Computed values

orthorhombic RuYB$_4$ (space group Pbam) | r²SCAN (remark: metallic, and in good metals electrons carry most of the heat) | bulk over shear modulus 1.22 | longitudinal sound speed 8.72 km/s | transverse sound speed 5.46 km/s | mean sound speed 6.02 km/s | Debye temperature 828 K | minimum lattice thermal conductivity 2.3 W/(m K)
monoclinic C$_{10}$H$_{12}$IN$_3$O$_6$S (space group P2$_1$/m) | r2SCAN+rVV10 | energy above hull 180 meV/atom | cohesive energy 4.73 eV/atom | density 2.17 g/cm³ | formation energy with spin-orbit coupling -0.455 eV/atom
monoclinic Rb$_2$Po$_5$ (space group C2/m) | r2SCAN+rVV10 | states at Fermi level with spin-orbit coupling 0.08 per eV per atom
orthorhombic AuZnCuO$_4$ (space group Imma) | r2SCAN+U | electrons per atom (filled shells, Cu 3d) 9.0 | band centre from the valence band top (filled shells, Cu 3d) -4.54 eV | electrons per atom (filled shells, Zn 3d) 9.9 | band centre from the valence band top (filled shells, Zn 3d) -5.12 eV | electrons per atom (filled shells, Au 5d) 8.7 | band centre from the valence band top (filled shells, Au 5d) -3.91 eV
monoclinic CrBiCaO$_5$ (space group P2$_1$/c) | HSE | sizes of the largest moments within atomic spheres (Cr) 0.78 μB
tetragonal Co$_4$Mn$_3$As (space group I4/mmm) | r²SCAN | electrons per atom (filled shells, As 4p) 3.8 | band centre from the Fermi level (filled shells, As 4p) -5.47 eV
triclinic Li$_2$FeVP$_4$O$_{14}$ (space group P1) | r2SCAN+U | magnetisation 0.13 T
trigonal MoAgCaCl$_6$ (space group P-31c) | r2SCAN+U+rVV10 | magnetisation 0.16 T
La3CoCu (space group P-1) | r²SCAN | field gradient Vzz (Co) 10.8 ×10²¹ V/m² | field gradient's asymmetry (Co) 0.86 | quadrupole coupling size (Co) 110 MHz | highest NQR line (Co) 21.6 MHz | field gradient Vzz (Cu) 6.87 ×10²¹ V/m² | field gradient's asymmetry (Cu) 0.60
tetragonal ScSr$_2$O$_3$Cl (space group P4/nmm) | r²SCAN | hole mass (in the ab plane) 1.2 m_e
AgMnP2S6 (space group C2) | r2SCAN+rVV10 (remark: elastically unstable) | density 3.36 g/cm³
cubic CaK$_2$AtO$_6$ (space group Fm-3m) | r²SCAN | states at Fermi level with spin-orbit coupling 0.54 per eV per atom
monoclinic Ga$_4$Pd$_2$Hf$_3$ (space group C2/m) | r²SCAN | absorption of a small sphere in water (400 to 700 nm) 14 μm²/μm³ | absorption of a small sphere in water (700 to 1350 nm) 5.1 μm²/μm³
hexagonal ZnPdTb (space group P-62m) | r²SCAN | wavelength (dip in reflectance) 390 nm | reflectance (dip in reflectance) 43 %
monoclinic ZnCaCsF$_6$ (space group C2/m) | r²SCAN | theoretical whole band gap of the insulating spin 7.13 eV
ZrMoB2 (space group Amm2) | r²SCAN | elastic constant (C11) 509 GPa | elastic constant (C12) 138 GPa | elastic constant (C13) 124 GPa | elastic constant (C22) 454 GPa | elastic constant (C23) 151 GPa | elastic constant (C33) 381 GPa